Computed values

Q: What does DFT-PBEsol give for N_C (site 5 of 5) in SiC (P3m1) (1 in 20)?
A: The lattice constant a is 3.077 Å, the lattice constant c is 12.56 Å, the mean distance from the doped site to its 4 nearest neighbours is 1.918 Å and the change in volume per atom is -0.494 %.

Q: What does DFT-r2SCAN give for a (100) slab of PtNiAl2 (Pmn2_1) (4.1 Å film) (remark: doubtful: it includes the strain energy of another functional's geometry)?
A: The surface energy is 1.71 J/m².

Q: What does r²SCAN+rVV10 give for a free-standing 2D crystal of MoPtS3Se (Pm) (1 layer)?
A: The net magnetic moment is 0.00 μB per atom.

Q: What does DFT-PBE give for a (11-20) slab of SnSiC2 (R3m) (8.4 Å film)?
A: The mean distance to the nearest neighbour is 1.927 Å, the distance between the film's outermost nuclei is 7.200 Å and the shortest distance between two atoms is 1.815 Å.

Q: What does DFT-PBEsol give for a (101) slab of Gd2O2Se (I4/mmm) (3.6 Å film)?
A: The mean distance to the nearest neighbour is 2.278 Å, the distance between the film's outermost nuclei is 2.088 Å and the shortest distance between two atoms is 2.135 Å.

Q: What does DFT (LDA) give for InGaB2N4 (Pm) (remark: doubtful: it includes the strain energy of another functional's geometry)?
A: The formation energy is -0.52 eV per atom.

Task: estimate the MACE-MPA-0 (machine-learned potential) result for a (100) slab of FeNiB2 (Pmn2_1) (4.6 Å film).
Answer: surface energy 2.45 J/m²

Task: estimate the SCAN result for VSSe (P3m1).
Answer: density of states within about 0.2 eV of the Fermi level 0.734 states/eV per atom